Computed values

| compound | space group | system | theory | remark | E$_{rel}$ (reference: Pm ordering, 38% unlike pairs) [meV per atom] |
|---|---|---|---|---|---|
| ordered Ga$_{0.25}$Al$_{0.75}$N | Pm | Pm ordered phase, 42% dissimilar pairs | r2SCAN+rVV10 | doubtful: it includes the strain energy of another functional's geometry | 0.037 |